- Mg4NbRh5 in P4/mmm: OFR2 DOS within ~0.2 eV of E$_{F}$ 0.494 states/eV per atom
- (11$\bar{2}$0)-oriented Co$_{2}$Mn$_{2}$SiGe surface in P$\bar{6}$m2, 6.0 Å thick film: GGA-PBEsol surface energy 2.18 J m⁻²
- CoHf$_{3}$ in Cmcm, neutral vacant hafnium site (Va$_\text{Hf}$) (15-fold site), 24-site supercell: r²SCAN max. displacement of host atoms 0.099 angstrom
- Hf2WTiO8 in Imm2, (100) surface, 10.0 Å film: HSE (remark: doubtful: it includes the strain energy of another functional's geometry) surface energy 0.94 J m⁻²